{"compound": "ζ-Nb2O5", "system": "substitutional platinum impurity at the niobium site (Pt_Nb)", "method": "r²SCAN", "remark": "the spin is unsure", "on-site magnetic moment of Pt in the 0 charge state, integrated over the PAW sphere [μ_B]": 0.24}